Simulation summary

Task: estimate the DFT (LDA) result for ordered Mg0.25Zn0.75O [P3m1, #156] (ε_biax = +1% in the (11-20) plane).
Answer: mean electron mass 0.20 m_e

Task: estimate the DFT-PBE result for Ge3Si11 [Imm2, #44] (uniaxial [100] strain of -1.5%) (remark: doubtful).
Answer: mean electron mass 0.28 m_e

Q: What does PBE+D3(BJ) give for B2NP [Pmm2, #25] (under 0.5 GPa pressure) (remark: doubtful: the k-points may have missed a band edge, or a crossing of bands)?
A: The mean electron mass is 0.57 m_e.

Q: What does DFT (LDA) give for AsBiS6SnTl2 [P3, #143]?
A: The mean electron mass is 0.55 m_e.

Task: estimate the DFT-PBEsol result for CaPbTi2O6 [P4mm] (+2.4% uniaxial strain along [110]) (remark: doubtful).
Answer: mean electron mass 0.69 m_e

Task: estimate the PBEsol+D3 result for a sheet of gallium telluride (uniaxial strain ε_yy = +1%, y in-plane and ⊥ shortest lattice vector).
Answer: mean electron mass 0.27 m_e

Q: What does DFT-r2SCAN give for AgGaSeS [I212121] (-3% biaxial strain in the (001) plane)?
A: The mean electron mass is 0.14 m_e.

Q: What does WC give for In2N5Sc2Y [Imm2, #44] (remark: doubtful)?
A: The mean electron mass is 0.84 m_e.

Task: estimate the DFT-PBE result for MoO9W2 [Cmmm, #65] (uniaxial [010] strain of +2%) (remark: doubtful: the gap is so narrow that the bands may be inverted).
Answer: mean electron mass 0.23 m_e

Q: What does DFT (LDA) give for quartz-type gallium phosphate?
A: The mean electron mass is 0.51 m_e.

Task: estimate the DFT-PBEsol result for copper diphosphide [P2_1/c, #14].
Answer: mean electron mass 0.66 m_e

Task: estimate the mBJ result for MgIn2S4 [Fd-3m].
Answer: mean electron mass 0.47 m_e

Task: estimate the PBE+U result for HfO6Pb2Sn [Pmm2, #25].
Answer: mean electron mass 0.42 m_e

Q: What does PW91 give for lutetium niobate [Cmmm, #65]?
A: The mean electron mass is 0.89 m_e.

Q: What does DFT-PBEsol give for ScGaAl4N6 [Cm]?
A: The mean electron mass is 0.31 m_e.

Q: What does optB88-vdW give for scandium aluminate [R32, #155] (+2.4% axial strain along [0001] at fixed cross-section)?
A: The mean electron mass is 1.80 m_e.

Q: What does DFT-r2SCAN give for Cu2BiGaO4 [P-3m1]?
A: The mean electron mass is 0.52 m_e.

Task: estimate the DFT-r2SCAN result for h-boron nitride [P6_3/mmc, #194] (ε_biax = -0.75% in the (0001) plane).
Answer: mean electron mass 0.54 m_e

Task: estimate the optB88-vdW result for GaAlPSb [I-4m2].
Answer: mean electron mass 0.08 m_e

Task: estimate the DFT (LDA) result for STeW [R3m, #160] (under 4 GPa pressure).
Answer: mean electron mass 0.37 m_e

Q: What does DFT-PBEsol give for CdPb3Se4 [C2/m, #12] (remark: doubtful)?
A: The mean electron mass is 0.18 m_e.

Task: estimate the RPBE+U result for hafnium silicate [Cmmm, #65].
Answer: mean electron mass 0.50 m_e

Q: What does GLLB-SC give for ordered Ge0.25Si0.75O2 [Cmmm, #65] ((001) plane strained biaxially by +2.4%, remaining dimensions unchanged)?
A: The mean electron mass is 0.44 m_e.

Q: What does GFN1-xTB (tight binding) give for TiO2 [P6222] (-1% biaxial strain in the (10-10) plane)?
A: The mean electron mass is 1.98 m_e.
As measured, unstrained TiO2 (anatase, I41/amd) has an electron mass of 1 m_e (single crystal).

Task: estimate the DFT-PBE result for CdLi2S4Si [I-4, #82].
Answer: mean electron mass 0.36 m_e

Task: estimate the DFT-PBEsol result for cubic cesium tin bromide [Pm-3m, #221] (remark: doubtful: the gap is so narrow that the bands may be inverted).
Answer: mean electron mass 0.07 m_e

Task: estimate the WC result for CuH2NaTe2 [Pccm, #49] (remark: doubtful).
Answer: mean electron mass 0.47 m_e

Task: estimate the WC result for Na2HgO2 [I4/mmm] (+2.4% biaxial strain in the (001) plane).
Answer: mean electron mass 0.56 m_e

Q: What does rev-vdW-DF2 give for Bi2GeSb2Te7 [P3m1, #156] (ε_biax = -1.5% in the (0001) plane)?
A: The mean electron mass is 0.11 m_e.

Task: estimate the DFT-PBE result for BeCd2Se2Te [P3m1, #156].
Answer: mean electron mass 0.10 m_e

Task: estimate the DFT-PBEsol result for geikielite (magnesium titanate) [R-3, #148] (uniaxial [11-20] strain of -3%) (remark: doubtful: the k-points may have missed a band edge, or a crossing of bands).
Answer: mean electron mass 3.42 m_e

Task: estimate the PBE+D3 result for KLaO6Sn2 [P4/mmm, #123] (uniaxial [001] strain of +1%).
Answer: mean electron mass 0.19 m_e